{"compound": "bare Mo(110) vs. amorphous Si3N4 (4.3 nm⁻² NH2, 4.3 nm⁻² NH)", "system": "initial uptake of MoCl5 after the inhibitor 1-hexyne (100 Pa; a layer with a one-molecule gap in each cell wherever it stays), precursor at 10 Pa", "method": "transition-state theory on r2SCAN+rVV10 (no better than guessing on published processes)", "remark": "this method missed its lab check on sticking probabilities; first steps on ideal surfaces, not a film's selectivity; one patch of a glass that a learned potential made; the slab has a lower form; this approach missed its lab check on selectivity; uptake on Mo(110) is rough; uptake on Si3N4 may be too high", "lg of the substrate-to-substrate uptake rate ratio, Mo(110) divided by Si3N4, T = 250 °C": 0.0}